With transition-state theory on RPBE//r2SCAN+rVV10, we obtain for the reaction Si3H8(g) → SiH(SiH3)2* + H* (dissociative adsorption) at the two atoms of one dimer (bare Ge and bare Ge) on otherwise H-covered Ge(001)-2×1 (2.56 nm² cell) (remark: r2SCAN+rVV10 missed its lab check on barriers) a decadic logarithm of the rate per available site in 1/s, from the gas phase over the barrier, at 1 Torr and 300 °C of -5.5, a decadic logarithm of the rate per available site in 1/s, from the gas phase over the barrier, at 1 Torr and 400 °C of -4.6 and a decadic logarithm of the rate per available site in 1/s, from the gas phase over the barrier, at 1 Torr and 500 °C of -3.9. With scalar-relativistic CCSD(T), we obtain for an isolated W⁰–Pb⁰ atom pair (CM-frame energies, classical scattering off the repulsive wall of the lowest electronic state found) (remark: not checked against measurements; less sure, as one determinant describes the pair poorly) a σMT(E = 100 eV) of 6.01 Å² and a σMT(E = 300 eV) of 3.92 Å². Calculations on a substitutional H impurity at the O site in Pb2ZrTiO6 in No. 160 (Wyckoff 9b, coordination shell 1 × Ti and 1 × Zr, mean distance 2.05 Å) with DFT (r2SCAN) yield a minimum H–Ti interatomic distance in charge state +1 of 2.11 Å, an off-centre displacement of the H atom at charge +1 of 0.11 Å, a minimum H–Ti interatomic distance in charge state 0 of 2.00 Å, an off-centre displacement of the H atom at charge 0 of 0.10 Å, a minimum H–Ti interatomic distance in charge state -1 of 2.04 Å and an off-centre displacement of the H atom at charge -1 of 0.67 Å. With r2SCAN+rVV10, we obtain for ilmenite-type SrSnO3 (stress-free, space group R-3) (remark: not checked against measurements; the ilmenite-type cell's phonons weren't tested) a shortest crystallographic axis length of 5.601 Å, an intermediate lattice parameter of 5.601 Å, a largest lattice constant of 16.105 Å, a V_cell/Z of 72.91 Å³ and a maximum atomic displacement from ideal positions of 0.14 Å. Calculations on an In atom (bonded to 6 O; to 5 O without the defect; 2.81 Å from the defect) at an O vacancy (charge +2; the missing O was bonded to 3 In and 1 Ga; nearest metals Ga at 2.1 Å, In at 2.3 Å, In at 2.4 Å, In at 2.8 Å and Zn at 2.9 Å) in amorphous indium gallium zinc oxide with an atomic ratio of In:Ga:Zn = 3:2:1 with DFT (r2SCAN) (remark: such values missed their lab check, which had only other elements; a learned potential made the glass; includes a lasting rearrangement of the glass) yield a quadrupole coupling constant C_Q of ¹¹⁵In of 163 MHz and an EFG asymmetry parameter η of 0.25. With transition-state theory with Eckart tunneling on PBE0-D3(BJ)//ωB97X-D3(BJ), we obtain for the gas-phase reaction Hf(CH3)2Cp2 + Si(OH)(NH2)3 → Hf(OSi(NH2)3)(CH3)2Cp + CpH (second reactant: a molecular model of a silanol on nitride; surface modeled: silicon nitride) (remark: not checked against measurements; part of the path wasn't followed, so the barrier may be higher) a base-10 logarithm of the limiting high-pressure rate constant k∞ in cm³ molecule⁻¹ s⁻¹ at 100 °C of -23.9, a base-10 logarithm of the limiting high-pressure rate constant k∞ in cm³ molecule⁻¹ s⁻¹ at 200 °C of -22.4, a base-10 logarithm of the limiting high-pressure rate constant k∞ in cm³ molecule⁻¹ s⁻¹ at 300 °C of -21.4 and a base-10 logarithm of the limiting high-pressure rate constant k∞ in cm³ molecule⁻¹ s⁻¹ at 400 °C of -20.7. With rev-vdW-DF2//r2SCAN+rVV10, we obtain for the removal of one surface atom as SnCl4(g) on hydroxylated rutile SnO2(110), with 4.7 terminal OH and 4.7 bridging OH per nm², after adsorbing 6.2 HCl per nm² (cell area 1.29 nm²) (remark: not checked against measurements; an upper bound; sensitive to the slab's thickness) a lowest-energy removal cost among the sites examined, any ligands taken off the surface of 4.57 eV. Calculations on a Zn atom (bonded to 5 O at 1.92 to 2.17 Å) in amorphous indium gallium zinc oxide with an atomic ratio of In:Ga:Zn = 3:1:1 (pristine, quenched model 1) with DFT (r2SCAN) (remark: such values missed their lab check; a learned potential made the glass) yield a zinc-67 quadrupolar coupling C_Q of 27.4 MHz and an EFG asymmetry parameter η of 0.82.